adsorbate-free Ru(0001), surface Ru atom (bonded to 9 Ru, and to Ge of the adsorbate; level with the adsorbate-free surface's top heavy atom; one of 3 alike) beside reacted GeCl4 (split into ClGe (on Ru) and 3 × Cl (on Ru)), adsorbed at an areal density of 0.99/nm²
functional: PBEsol ΔSCF on r²SCAN+rVV10 geometries
remark: its lab check passed, but had no case like this; other products may be lower
binding energy of the Ru 3d5/2 photoemission line (zero at the Fermi level, calibrated using one measured line): 279.58 eV
Ru 3d5/2 binding energy shift relative to the substrate peak: -0.41 eV

gas-phase reaction Ir(CH2CHCH2)(CO)3 → Ir(CO)3 + CH2CHCH2
functional: a collision-limit estimate on ωB97M(2)//PBE0-D3(BJ) with Lindemann falloff
remark: not checked against measurements
common logarithm of an upper bound to k in s⁻¹ at 300 °C, N2 bath gas at 100 Pa: -7.0

aqueous cleavage of the Si-Si bond of SiH2(OH)-SiH2PH2 (a cluster model of phosphorus-doped silicon) by OH⁻, 3 added explicit waters, c(etchant) = 1 mol/L, along the associative path
functional: LC-ωPBE-D3(BJ)/SMD//B3LYP-D4
remark: this method missed its lab check; the change with temperature is unreliable
base-10 logarithm of the per-bond Eyring rate in s⁻¹ at 80 °C and an etchant concentration of 1 mol L⁻¹: 4.3

amorphous oxide with a metal composition of In:Ga:Zn = 2:1:1, Ga atom (bonded to 5 O at 1.80 to 2.14 Å), defect-free, melt-quenched sample 2
functional: HSE06 on r²SCAN geometries
remark: such values missed their lab check; a learned potential made the glass
⁷¹Ga quadrupolar coupling constant C_Q: 17.1 MHz